First-principles data

hexagonal lanthanum copper silicide La2Cu3Si in P6_3/mmc; DFT-r2SCAN; lattice constant a 5.569 Å; lattice constant c 8.234 Å
α-VSr2O4 in I4/mmm, Lu-for-Sr substitution, 1 in 10; DFT-r2SCAN; lattice constant a 3.784 Å; lattice constant c 12.66 Å; mean distance from the doped site to its 9 nearest neighbours 2.512 Å; change in volume per atom -0.851 %